crystal	system	method	remark	Si-29 contact hyperfine constant [MHz]	b(²⁹Si) (A∥ = a + 2b) [MHz]
4H-SiC	Sc–C complex (Sc_Si–Cᵢ), 4H polytype, charge -2, spin 1/2, on the quasi-cubic site of Si, about Cs symmetry, nucleus: Si with 5 C at 1.86 to 1.94 Å, 1.86 Å from the atom with the most spin	PBEsol on HSE06 geometries	the isotropic part lacks core polarization	18.1	-1.11